First-principles data

| Compound | Space group | Theory | Result |
|---|---|---|---|
| Y$_4$SnS$_2$ | Cmcm | r2SCAN+rVV10 | n(Y 4d) per atom summed over filled states 2.1; Y 4d-band center vs. E$_F$ (occupied states) -2.50 eV; n(Sn 5s) per atom summed over filled states 1.3; Sn 5s-band center vs. E$_F$ (occupied states) -7.47 eV; n(Sn 5p) per atom summed over filled states 3.2; Sn 5p-band center vs. E$_F$ (occupied states) -2.05 eV |
| KPrSiS$_4$ | P2$_1$ | r2SCAN+rVV10 | C$_{46}$ -0.9 GPa |
| Ba2MgIn6 | P-3m1 | DFT (r2SCAN) | ratio of absorption cross-section to particle volume for a small sphere suspended in water at wavelengths of 400 to 700 nm 15 μm²/μm³; ratio of absorption cross-section to particle volume for a small sphere suspended in water at wavelengths of 700 to 1350 nm 4.3 μm²/μm³ |
| CsCu2PtCl8 | R-3 | r2SCAN+U+rVV10 | plasma frequency ω$_p$ 0.35 eV; √⟨v_F²⟩ 0.55 ×10⁵ m/s; figure of merit ρ$_{0λ}$ 236 ×10⁻¹⁶ Ω m²; ħω_p,min 0.24 eV; ħω_p (max) 0.39 eV; best-axis ρλ 194 ×10⁻¹⁶ Ω m² |